[PBEsol] H2MnP2O7 (C2/c, #15), point defect As_P, 1 of 8 replaced: ΔE_sub = 3.83 eV
[HSE06] Ba4Sn3GeO12 (P1, #1): calculated bandgap energy = 4.05 eV
[MACE-MPA-0 (machine-learned potential)] intermetallic PdAg4Sn (C2/m, #12), (0 1 0) facet, t_film = 4.3 Å: γ_surf = 0.77 J m⁻²
[PET-MAD-S 1.6 (machine-learned potential)] Al2S2Se (I41md): Voigt–Reuss–Hill shear modulus = 22.53 GPa, Young's modulus (Voigt–Reuss–Hill average) = 54.63 GPa, single-crystal elastic constant C11 = 78.57 GPa, single-crystal elastic constant C12 = 12.46 GPa, single-crystal elastic constant C13 = 13.36 GPa, single-crystal elastic constant C33 = 53.46 GPa
[SOGGA11] Y2Pd5PtSi (Cm) (remark: doubtful: it includes the strain energy of another functional's geometry): Y2Pt6Si–Y2Pd6Si mixing energy (R-3m endmembers as reference) = -9.381 meV/atom
[r2SCAN+SOC] intermetallic PtAg3 (Pm-3m, #221), point defect Cd_Ag, 1 of 24 replaced (remark: doubtful: it includes the strain energy of another functional's geometry): ΔE_sub = -0.74 eV
[HSE06] titanium molybdenum silicide (Ti4MoSi3) (Cmmm, #65), point defect v_Si^{×} (next to 1 Mo, 3 Si and 8 Ti), 32-atom supercell: density of states within about 0.4 eV of the Fermi energy = 0.555 states/eV per atom
[r2SCAN] iron germanide (Fe5Ge3) (P63/mcm, #193): density of states within about 0.4 eV of the Fermi energy = 0.676 states/eV per atom, spin polarization around the Fermi energy = -51.61 %, largest atomic spin magnetic moment = 2.845 μB [observed: Fe5Ge3 (B8_2, P63/mmc): ordered moment = 1.9 μB (for Fe, 0 K, 2d site)]
[r2SCAN] intermetallic Pd3Au3Ga2 (P-62m, #189), point defect Ni_Pd, 1 of 9 replaced: density of states within about 0.4 eV of the Fermi energy = 0.385 states/eV per atom
[PBEsol] intermetallic LaAu, (001)-oriented film, approx. thickness 9 Å, Ag instead of the outermost Au: mean nearest-neighbor separation = 2.993 Å, z_max − z_min of the atomic positions = 7.338 Å, substituent–host nearest-neighbor distance in the film = 2.896 Å
[r2SCAN] intermetallic FePt5 (P-62m, #189), (10-10) facet, t_film = 16.5 Å: γ_surf = 2.13 J m⁻²
[HSE06] spinel ZnGa2O4 (Fd-3m, #227), point defect Ir_Zn, 1 of 4 replaced (remark: doubtful): calculated largest gap near EF = 1.771 eV
[r2SCAN+rVV10] AlGaTe2 (Cm): calculated bandgap energy = 0.91 eV
[r2SCAN+rVV10] zirconium molybdenum oxide (ZrMo2O8) (C2/m, #12), point defect Sc_Zr, 1 of 4 replaced (remark: doubtful: the cells may differ in a second way, such as a distortion that only some of them made, so their differences needn't come from the stated change): ΔE_sub = 3.26 eV
[r2SCAN] Pb6SSe3Te2 (Pmm2, #25), point defect Au_Pb (site 1 of 6), 1 of 24 replaced: calculated largest gap near EF = 0.518 eV, calculated HOMO-LUMO energy gap ΔEHL = 0.000 eV
[HSE06] intermetallic PtAu3 (Pmmm, #47), point defect v_Au^{×} (next to 10 Au and 2 Pt), 32-atom supercell: density of states within about 0.4 eV of the Fermi energy = 0.303 states/eV per atom
[r2SCAN] MnCoPtGa, (110) film, about 8 Å thick, with Ni for the outermost Co: total magnetic moment per atom = 1.25 Bohr magnetons per atom
[BLYP] Ti3Nb3C2N4 (Pm): density of states within about 0.4 eV of the Fermi energy = 0.401 states/eV per atom
[MACE-MPA-0 (machine-learned potential)] intermetallic LiZr3 (I4/mmm, #139), point defect Li_Zr^{×} (site 2 of 2), supercell of 32 atoms, under zirconium-rich conditions: defect formation enthalpy ΔHf = -0.31 eV
[PBEsol] α-NiMoO4 (C2/m), Mg substituting for Ni (site 1 of 2), 1 in 4: total spin moment ms of the cell = 6 μB, largest atomic spin magnetic moment = 1.503 μB
[optB86b-vdW] intermetallic LaAu4 (I4/mmm, #139), (0 0 1) facet, t_film = 9.7 Å: work function φ = 4.08 eV
[PET-OMat-S (machine-learned potential)] Ga3Al4P6As (Cm, #8), point defect Si_Ga (site 1 of 3), 1 of 9 replaced: ΔE_sub = 0.67 eV
[PBEsol] In2Sn3S7 (P21/m), neutral S vacancy (site 6 of 7), 48-atom cell, from the pure elements: defect formation enthalpy ΔHf = 1.56 eV
[r2SCAN] chromium aluminum telluride (Cr4AlTe8) (F-43m, #216), point defect v_Cr^{×}, 26-atom supercell: density of states within about 0.4 eV of the Fermi energy = 0.381 states/eV per atom, spin polarization around the Fermi energy = 15.05 %, total spin moment ms of the cell = 17.63 μB, largest atomic spin magnetic moment = 3.250 μB